First-principles data

strontium hydride fluoride in F-43m, ε_biax = +1.5% in the (001) plane by DFT (LDA) -> calculated electronic band gap 4.17 eV
scandium diboride in P6/mmm, using the YB2 cell parameters by DFT-r2SCAN -> calculated electronic band gap 0.00 eV [lab value: unstrained ScB2 (P6/mmm): band gap = 0 eV (a metal, no gap)]